At the DFT-LDA level, Pd3Cu3Ge2 in R-3m (at 4 GPa) shows a D(E) averaged from about 0.2 eV below to about 0.2 eV above EF of 0.408 states/eV per atom.

At the GGA-PBE level, Ba2H3NO6 in #189 shows a theoretical band-gap energy of 2.78 eV.

According to PBE0@PBE, a freestanding sheet of gallium(II) sulfide has a theoretical band-gap energy of 4.04 eV.

At the RPBE level, WZ aluminum arsenide shows a lowest zone-center optical phonon frequency (negative if imaginary) of 73.49 cm-1.